{"compound": "V_O + H near the interface of m-HfO2(001) on amorphous SiO2", "system": "0.6 Å into the a-SiO2 from interface 1", "method": "hybrid DFT (HSE06)", "remark": "one site in one model; the passivant doesn't stay bonded at the defect; this method missed its lab check", "isotropic Hf-177 hyperfine coupling of the atom with the most spin (charge state +2) [MHz]": 145.9}